First-principles data

r2SCAN predicts that Ni9In2Sb [No. 123] has a total magnetic moment per atom of 0.0 Bohr magnetons per atom. r2SCAN+U gives KFeCl2F [No. 123] a F 2p electron count per atom (filled states) of 5.7 and an occupied F 2p band center relative to the valence band maximum of -4.41 eV. r2SCAN gives Y4Cu3Ga [No. 166] a reflectivity for light of wavelength 450 nm of 41 %, a reflectivity for light of wavelength 550 nm of 42 %, a reflectivity for light of wavelength 633 nm of 45 % and a reflectivity for light of wavelength 650 nm of 46 %. r2SCAN predicts that GdPa2O6 [No. 71] has a Gd 5d partial density of states at the Fermi level per eV per Gd atom of 0.055, a Gd 4f partial density of states at the Fermi level per eV per Gd atom of 0.042, a Pa 6d partial density of states at the Fermi level per eV per Pa atom of 0.061, a Pa 5f partial density of states at the Fermi level per eV per Pa atom of 1.44 and an O 2p partial density of states at the Fermi level per eV per O atom of 0.017.